DFT results

| compound | space group | case | functional | remark | ΔE_f [eV] |
|---|---|---|---|---|---|
| ZrPCl | P3m1, no. 156 | neutral Cl vacancy (VCl), referenced to the elemental phases, 27 atoms per supercell, biaxial ε_∥ = +2.4% in (0001) | LDA | doubtful: it includes the strain energy of another functional's geometry | 4.1 |
| InAlSb2 | R3m, no. 160 | neutral Sb-on-Al antisite defect (SbAl), 28-atom supercell, referenced to the pure elements | PBE | doubtful: it includes the strain energy of another functional's geometry | 1.5 |
| K3TaO8 | I-42m, no. 121 | neutral K vacancy (VK) (4-fold site), 24-atom supercell, referenced to the pure elements | LDA | doubtful: it includes the strain energy of another functional's geometry | 4.4 |
| Ga2S2Te | I41md, no. 109 | neutral Te vacancy (VTe), 40-atom supercell, referenced to the pure elements | r²SCAN | - | 2.4 |
| GaAlN2 | P3m1, no. 156 | neutral Ga vacancy (VGa), 36-atom supercell, referenced to the pure elements | revPBE+D3 | doubtful: it includes the strain energy of another functional's geometry | 7.6 |
| CdZnO2 | P3m1, no. 156 | neutral Cd-on-Zn antisite defect (CdZn) (site 2 of 2), 32-atom supercell, referenced to the pure elements | PET-OMat-S (machine-learned potential) | - | 0.8 |
| Cd7HgSe6Te2 | Amm2, no. 38 | neutral Te-on-Cd antisite defect (TeCd) (site 4 of 4), 32-atom supercell, referenced to the pure elements | PET-OMAD-S (machine-learned potential) | - | 2.6 |
| Sb6STe8 | P-1, no. 2 | neutral native Te interstitial (Te_i), 30-atom supercell, referenced to the pure elements | PBE+D3(BJ) | - | 2.2 |
| Ta2AgCu3 | P3m1, no. 156 | neutral Ag-on-Ta antisite defect (AgTa) (next to 6 Cu and 6 Ta), 24-atom supercell, referenced to the pure elements | r²SCAN | - | 0.6 |
| L10 PdZn | P4/mmm | neutral H interstitial, 32-atom cell, Zn-rich | PET-MAD-S 1.6 (machine-learned potential) | - | 0.8 |
| rock salt SnTe | - | neutral Te vacancy (VTe), Sn-rich limit, 32-atom supercell | MACE-MPA-0 (machine-learned potential) | - | 1.1 |
| Ti2CN | P4/mmm, no. 123 | neutral Ti vacancy (VTi) (next to 4 C and 2 N), referenced to the elemental phases, 32 atoms per supercell, biaxial ε_∥ = +1% in (001) | MACE-MPA-0 (machine-learned potential) | - | 6.4 |
| TaMoSSe3 | P3m1, no. 156 | neutral Se-on-S antisite defect (SeS), 24-atom supercell, referenced to the pure elements | PBE+D3(BJ) | - | 0.4 |
| GaAlS3 | P-1, no. 2 | neutral Al-on-S antisite defect (AlS) (next to 1 Al and 3 Ga), 30-atom supercell, referenced to the pure elements | PBE | doubtful: it includes the strain energy of another functional's geometry | 2.8 |
| hexagonal GeSb4Te7 | P-3m1 | neutral Te-on-Sb antisite (site 2 of 2), 36-atom cell, from the pure elements | optB88-vdW | doubtful: it includes the strain energy of another functional's geometry | 1.1 |
| InGa2AlO6 | Cm | neutral Li interstitial, 30-atom cell, from the pure elements | PBE | - | 0.1 |
| Li2SbNbO6 | R-3, no. 148 | neutral Nb-on-Sb antisite defect (NbSb), 40-atom supercell, referenced to the pure elements | PET-OMat-S (machine-learned potential) | - | -3.9 |
| Zn3SeTe2 | I-4m2, no. 119 | neutral Te-on-Se antisite defect (TeSe), 30-atom supercell, referenced to the pure elements | r2SCAN+rVV10 | - | 0.5 |
| GeSi2N4 | Cc, no. 9 | neutral Ge-on-Si antisite defect (GeSi) (site 2 of 2), 28-atom supercell, referenced to the pure elements | MACE-MPA-0+D3(BJ) (machine-learned potential) | - | 2.4 |
| Al4HfZrC5 | R3m | neutral Hf-on-Al antisite (site 2 of 4), 33-atom cell, from the pure elements | r²SCAN | - | -0.5 |
| GeBi2Te4 | - | neutral Te vacancy (3-fold site) in a sheet, 28-atom cell, from the pure elements | PET-OMat-S (machine-learned potential) | - | 1.4 |
| PaBr4 | I41/amd | neutral Pa interstitial, 30-atom cell, Br-rich | PBEsol | - | 9.0 |
| Li6SbAsO8 | P2 | neutral Li vacancy (site 4 of 6), 32-atom cell, from the pure elements | PBEsol | - | 4.9 |
| GeTi3O8 | C2/m | neutral Ge vacancy, 48-atom cell, from the pure elements | WC | doubtful: it includes the strain energy of another functional's geometry | 10.4 |
| Mg3CdZn2O6 | P3m1, no. 156 | neutral Zn-on-Mg antisite defect (ZnMg) (site 2 of 3), 36-atom supercell, referenced to the pure elements | r²SCAN | - | 2.6 |
| Al3PAs2 | P3m1, no. 156 | neutral P-on-As antisite defect (PAs) (site 1 of 2), 54-atom supercell, referenced to the pure elements | PBE | - | -0.3 |
| PdNb2S6 | - | neutral S vacancy (site 2 of 3) in a sheet, 27-atom cell, from the pure elements | LDA | doubtful: it includes the strain energy of another functional's geometry | 2.6 |
| Ge3C | R3m | neutral Ge vacancy (next to 1 C), 28-atom cell, Ge-rich | PBEsol | - | -0.4 |
| HfTi3O8 | P2 | neutral Ti vacancy (site 2 of 3), 24-atom cell, from the pure elements | PBE | - | 15.0 |
| HfTaNbC3 | I4mm, no. 107 | neutral native C interstitial (C_i), 30-atom supercell, referenced to the pure elements | r²SCAN | - | 4.5 |
| WMo3S6Se2 | P3m1 | neutral W-on-Mo antisite (site 2 of 3), 36-atom cell, from the pure elements | r²SCAN | doubtful: it includes the strain energy of another functional's geometry | 0.3 |
| Bi7AsSe4 | P3m1, no. 156 | neutral As-on-Bi antisite defect (AsBi) (site 2 of 7), 36-atom supercell, referenced to the pure elements | r²SCAN | doubtful: it includes the strain energy of another functional's geometry | 0.1 |